Computed values

[r2SCAN] PdAuNiSn2 (P3m1) (remark: without LO-TO splitting): highest Γ-point phonon frequency = 206 cm⁻¹
[r2SCAN] Pt3Cd (Pm-3m): volume per atom = 16 Å³ per atom
[HSE06+D3(BJ)] Ti₂ZrS₄Se₂ (No. 156): formation enthalpy = -1.5 eV atom⁻¹
[OFR2] CaAg₂Se₂ (No. 164): CBM effective mass = 0.12 m0